## amorphous indium-zinc oxide (1:5 In:Zn), O atom (bonded to 4 Zn; 3.90 Å from the defect) at interstitial H (charge +1; as a hydroxyl; nearest metals Zn at 2.4 Å, Zn at 2.4 Å, Zn at 2.6 Å, Zn at 2.6 Å and In at 2.7 Å)
DFT-r2SCAN results
remark: such values missed their lab check; a learned potential made the glass
¹⁷O C_Q: -1.08 MHz
EFG tensor asymmetry: 0.69

## amorphous In-Zn oxide (In:Zn = 1:3), O atom (bonded to 3 In and 1 Zn; 3.77 Å from the defect) at an O vacancy (charge +2; the missing O was bonded to 2 In and 2 Zn; nearest metals In at 2.4 Å, In at 2.5 Å, Zn at 2.5 Å, Zn at 2.9 Å and Zn at 2.9 Å)
DFT-r2SCAN results
remark: such values missed their lab check; a learned potential made the glass
¹⁷O C_Q: 3.37 MHz
EFG tensor asymmetry: 0.62

## amorphous Ga2O3, O atom (bonded to 4 Ga; 3.88 Å from the defect) at interstitial H (charge -1; as a hydroxyl; nearest metals Ga at 2.4 Å, Ga at 2.6 Å, Ga at 2.8 Å, Ga at 2.8 Å and Ga at 2.9 Å)
HSE06 on r²SCAN geometries results
remark: such values missed their lab check; a learned potential made the glass; metals trap two of the electrons
¹⁷O C_Q: 3.05 MHz

## amorphous indium-gallium oxide (1:2 In:Ga), O atom (bonded to 1 In and 2 Ga; 2.90 Å from the defect) at interstitial H (charge -1; as H on metal; nearest metals In at 1.8 Å, In at 1.9 Å, Ga at 2.6 Å, Ga at 3.0 Å and Ga at 3.1 Å)
DFT-r2SCAN results
remark: such values missed their lab check; a learned potential made the glass; usually not the lowest form at this charge; includes a lasting rearrangement of the glass
¹⁷O C_Q: 5.25 MHz
EFG tensor asymmetry: 0.76

## amorphous indium-zinc oxide (1:2 In:Zn), O atom (bonded to 2 In and 2 Zn; 3.85 Å from the defect) at interstitial H (charge -1; as a hydroxyl; nearest metals Zn at 2.3 Å, Zn at 2.4 Å, In at 2.8 Å, Zn at 3.0 Å and In at 3.0 Å)
DFT-r2SCAN results
remark: such values missed their lab check; a learned potential made the glass; it may ionize in a larger cell; metals trap two of the electrons, and in HSE06 such forms are almost never as stable as charge +1
¹⁷O C_Q: 3.16 MHz
EFG tensor asymmetry: 0.46

## amorphous indium-gallium oxide (2:1 In:Ga), O atom (bonded to 2 In and 1 Ga; 2.57 Å from the defect) at an O vacancy holding one H (charge +1; as H on metal; the missing O was bonded to 4 In; nearest metals In at 2.1 Å, In at 2.1 Å, In at 2.4 Å, In at 2.5 Å and Ga at 3.4 Å)
DFT-r2SCAN results
remark: such values missed their lab check; a learned potential made the glass
¹⁷O C_Q: 4.04 MHz
EFG tensor asymmetry: 0.49

## a-InGaZnO (In:Ga:Zn = 1:4:1), O atom (bonded to 3 Ga; 2.85 Å from the defect) (the lower in coupling of 2 such) at an O vacancy holding one H (charge +1; as H on metal; the missing O was bonded to 3 Ga; nearest metals Ga at 1.7 Å, Ga at 1.9 Å, Ga at 2.4 Å, Ga at 3.6 Å and Ga at 3.8 Å)
HSE06 on r²SCAN geometries results
remark: such values missed their lab check; a learned potential made the glass
¹⁷O C_Q: 3.88 MHz

## amorphous indium-zinc oxide (2:1 In:Zn), O atom (bonded to 3 In and 1 Zn; 3.03 Å from the defect) at interstitial H (charge +1; as a hydroxyl; nearest metals In at 2.7 Å, In at 2.8 Å, Zn at 2.8 Å, In at 2.9 Å and In at 3.1 Å)
LAK on r²SCAN geometries results
remark: such values missed their lab check; a learned potential made the glass; the sign means little, as η is near 1
¹⁷O C_Q: -2.42 MHz

## a-InGaZnO (In:Ga:Zn = 3:1:1), O atom (bonded to 3 In at 2.03 to 2.10 Å), melt-quench model no. 8, without defects
HSE06 on r²SCAN geometries results
remark: such values missed their lab check; a learned potential made the glass
¹⁷O C_Q: 4.54 MHz

## amorphous indium-gallium oxide (1:5 In:Ga), O atom (bonded to 3 Ga; to 4 Ga without the defect; 2.95 Å from the defect) at an O vacancy (charge 0; the missing O was bonded to 3 Ga; nearest metals Ga at 1.5 Å, Ga at 1.8 Å, Ga at 2.4 Å, Ga at 2.9 Å and In at 3.6 Å)
LAK on r²SCAN geometries results
remark: such values missed their lab check; a learned potential made the glass
¹⁷O C_Q: -3.23 MHz

## a-InGaZnO (In:Ga:Zn = 3:2:1), O atom (bonded to 1 In and 3 Ga; 3.63 Å from the defect) at an O vacancy holding two H (charge 0; as two H on metals; the missing O was bonded to 2 In and 2 Ga; nearest metals Ga at 1.6 Å, Ga at 1.9 Å, In at 2.9 Å, In at 3.4 Å and In at 3.5 Å)
HSE06 on r²SCAN geometries results
remark: such values missed their lab check; a learned potential made the glass; includes a lasting rearrangement of the glass
¹⁷O C_Q: 1.98 MHz

## amorphous gallium-zinc oxide (1:5 Ga:Zn), O atom (bonded to 1 Ga and 3 Zn; 2.80 Å from the defect) at an O vacancy holding two H (charge 0; as two H on metals; the missing O was bonded to 1 Ga and 3 Zn; nearest metals Ga at 1.6 Å, Zn at 2.1 Å, Zn at 2.2 Å, Zn at 3.0 Å and Zn at 3.5 Å)
HSE06 on r²SCAN geometries results
remark: such values missed their lab check; a learned potential made the glass; includes a lasting rearrangement of the glass
¹⁷O C_Q: 2.20 MHz

## a-InGaZnO (In:Ga:Zn = 4:1:1), O atom (bonded to 4 In; to 3 In without the defect; 3.70 Å from the defect) at an O vacancy (charge +2; the missing O was bonded to 2 In and 1 Zn; nearest metals Zn at 1.9 Å, In at 1.9 Å, In at 2.3 Å, In at 3.1 Å and In at 3.2 Å)
LAK on r²SCAN geometries results
remark: such values missed their lab check; a learned potential made the glass
¹⁷O C_Q: 1.98 MHz

## amorphous In-Ga-Zn oxide (In:Ga:Zn = 2:3:1), O atom (bonded to 1 In and 2 Ga; 3.49 Å from the defect) at interstitial H (charge -1; as H on metal; nearest metals Ga at 1.6 Å, In at 1.9 Å, Ga at 2.9 Å, In at 3.3 Å and Ga at 3.4 Å)
LAK on r²SCAN geometries results
remark: such values missed their lab check; a learned potential made the glass; usually not the lowest form at this charge; includes a lasting rearrangement of the glass
¹⁷O C_Q: 2.66 MHz

## a-InGaZnO (In:Ga:Zn = 1:1:4), O atom (bonded to 1 In, 1 Ga and 2 Zn; 2.82 Å from the defect) at an O vacancy holding one H (charge -1; as H on metal; the missing O was bonded to 1 Ga and 2 Zn; nearest metals Ga at 1.6 Å, Zn at 1.7 Å, Zn at 2.3 Å, Zn at 3.1 Å and Zn at 3.2 Å)
LAK on r²SCAN geometries results
remark: such values missed their lab check; a learned potential made the glass; metals trap two of the electrons, and in HSE06 such forms are almost never as stable as charge +1; the sign means little, as η is near 1
¹⁷O C_Q: 2.48 MHz

## a-InGaZnO (In:Ga:Zn = 5:1:3), O atom (bonded to 2 In, 1 Ga and 1 Zn; 2.59 Å from the defect) at an O vacancy holding two H (charge 0; as two H on metals; the missing O was bonded to 2 In, 1 Ga and 1 Zn; nearest metals Zn at 2.1 Å, Ga at 2.1 Å, In at 2.2 Å, In at 2.3 Å and In at 3.4 Å)
LAK on r²SCAN geometries results
remark: such values missed their lab check; a learned potential made the glass
¹⁷O C_Q: 2.13 MHz

## amorphous Ga-Zn oxide (Ga:Zn = 1:1), O atom (bonded to 2 Ga and 1 Zn; 3.91 Å from the defect) at an O vacancy holding two H (charge +2; as one H on metal and a hydroxyl; the missing O was bonded to 2 Ga and 1 Zn; nearest metals Ga at 1.7 Å, Ga at 1.9 Å, Zn at 2.3 Å, Zn at 2.7 Å and Ga at 3.4 Å)
DFT-r2SCAN results
remark: such values missed their lab check; a learned potential made the glass
¹⁷O C_Q: 4.93 MHz
EFG tensor asymmetry: 0.29

## a-InGaZnO (In:Ga:Zn = 2:1:1), O atom (neighbours Ga at 1.84 Å (which has 5 O), In at 2.11 Å (6 O), In at 2.30 Å (6 O), In at 2.39 Å (5 O); 2.74 Å from the defect) at interstitial H (charge -1; as H on metal; nearest metals In at 1.8 Å, Ga at 1.9 Å, Ga at 2.7 Å, Ga at 3.2 Å and In at 3.2 Å)
DFT-r2SCAN results
remark: such values missed their lab check; a learned potential made the glass; the structure isn't a minimum in HSE06; usually not the lowest form at this charge; includes a lasting rearrangement of the glass
¹⁷O C_Q: -4.14 MHz
EFG tensor asymmetry: 0.44

## amorphous In-Zn oxide (In:Zn = 5:1), O atom (bonded to 4 In; 2.89 Å from the defect) at an O vacancy (charge +2; the missing O was bonded to 3 In; nearest metals In at 2.2 Å, In at 2.4 Å, In at 2.7 Å, Zn at 2.9 Å and In at 3.4 Å)
HSE06 on r²SCAN geometries results
remark: such values missed their lab check; a learned potential made the glass
¹⁷O C_Q: 3.07 MHz

## amorphous indium-gallium oxide (1:1 In:Ga), O atom (bonded to 1 In and 2 Ga; 2.86 Å from the defect) at interstitial H (charge +1; as a hydroxyl; nearest metals Ga at 2.5 Å, In at 2.6 Å, In at 2.9 Å, Ga at 3.1 Å and Ga at 3.2 Å)
HSE06 on r²SCAN geometries results
remark: such values missed their lab check; a learned potential made the glass
¹⁷O C_Q: 3.91 MHz

## amorphous In-Ga-Zn oxide (In:Ga:Zn = 1:3:2), O atom (bonded to 1 In and 2 Zn at 1.82 to 2.12 Å), defect-free, quenched sample 8
DFT-r2SCAN results
remark: such values missed their lab check; a learned potential made the glass
¹⁷O C_Q: -2.57 MHz
EFG tensor asymmetry: 0.75

## a-InGaZnO (In:Ga:Zn = 1:1:2), O atom (bonded to 2 Ga and 1 Zn at 1.84 to 2.01 Å), melt-quench model no. 7, without defects
DFT-r2SCAN results
remark: such values missed their lab check; a learned potential made the glass
¹⁷O C_Q: 5.37 MHz
EFG tensor asymmetry: 0.48

## a-InGaZnO (In:Ga:Zn = 1:2:1), O atom (bonded to 2 In and 1 Zn; 2.94 Å from the defect) at an O vacancy holding two H (charge 0; as two H on metals; the missing O was bonded to 2 In, 1 Ga and 1 Zn; nearest metals Zn at 2.1 Å, In at 2.2 Å, Ga at 2.3 Å, In at 2.4 Å and In at 3.3 Å)
LAK on r²SCAN geometries results
remark: such values missed their lab check; a learned potential made the glass
¹⁷O C_Q: 4.31 MHz

## a-InGaZnO (In:Ga:Zn = 1:3:6), O atom (bonded to 1 Ga and 2 Zn; 2.71 Å from the defect) at an O vacancy with one H 3.6 Å away (charge -1; as H on metal; the missing O was bonded to 4 Zn; the metals nearest to the vacant site are Zn at 1.6 Å, In at 1.6 Å, Zn at 1.9 Å, Zn at 3.3 Å and Zn at 3.5 Å)
LAK on r²SCAN geometries results
remark: such values missed their lab check; a learned potential made the glass; metals trap two of the electrons, and in HSE06 such forms are almost never as stable as charge +1
¹⁷O C_Q: 3.96 MHz

## amorphous In2O3, O atom (bonded to 3 In at 2.04 to 2.11 Å) (the lower in coupling of 2 such), defect-free, quenched sample 7
DFT-r2SCAN results
remark: such values missed their lab check; a learned potential made the glass
¹⁷O C_Q: 5.03 MHz
EFG tensor asymmetry: 0.29

## amorphous gallium-zinc oxide (1:2 Ga:Zn), O atom (bonded to 2 Ga and 1 Zn; 2.88 Å from the defect) at an O vacancy holding two H (charge +2; as one H on metal and a hydroxyl; the missing O was bonded to 4 Zn; nearest metals Zn at 1.8 Å, Zn at 1.9 Å, Zn at 2.1 Å, Zn at 2.4 Å and Zn at 3.4 Å)
DFT-r2SCAN results
remark: such values missed their lab check; a learned potential made the glass
¹⁷O C_Q: 5.49 MHz
EFG tensor asymmetry: 0.33

## a-InGaZnO (In:Ga:Zn = 2:1:2), O atom (bonded to 1 In, 1 Ga and 2 Zn; 3.23 Å from the defect) at interstitial H (charge -1; as a hydroxyl; nearest metals In at 2.6 Å, In at 2.6 Å, Zn at 2.8 Å, In at 2.9 Å and Zn at 3.1 Å)
HSE06 on r²SCAN geometries results
remark: such values missed their lab check; a learned potential made the glass; it may ionize in a larger cell; metals trap two of the electrons, and in HSE06 such forms are almost never as stable as charge +1
¹⁷O C_Q: 2.44 MHz

## amorphous In-Ga-Zn oxide (In:Ga:Zn = 5:1:6), O atom (neighbours Zn at 1.91 Å (which has 3 O), Ga at 2.00 Å (5 O), In at 2.20 Å (7 O), In at 2.55 Å (5 O); 2.71 Å from the defect) at an O vacancy with one H 2.5 Å away (charge -1; as H on metal; the missing O was bonded to 3 In; the metals nearest to the vacant site are In at 1.9 Å, In at 2.2 Å, In at 2.4 Å, In at 2.5 Å and Ga at 3.6 Å)
DFT-r2SCAN results
remark: such values missed their lab check; a learned potential made the glass; it may ionize in a larger cell; metals trap two of the electrons, and in HSE06 such forms are almost never as stable as charge +1; includes a lasting rearrangement of the glass
¹⁷O C_Q: -2.00 MHz
EFG tensor asymmetry: 0.45

## amorphous gallium-zinc oxide (5:1 Ga:Zn), O atom (bonded to 4 Ga; 2.91 Å from the defect) at an O vacancy holding one H (charge +1; as H on metal; the missing O was bonded to 3 Ga; nearest metals Ga at 1.7 Å, Ga at 2.7 Å, Ga at 2.8 Å, Ga at 3.1 Å and Ga at 3.4 Å)
HSE06 on r²SCAN geometries results
remark: such values missed their lab check; a learned potential made the glass
¹⁷O C_Q: 3.13 MHz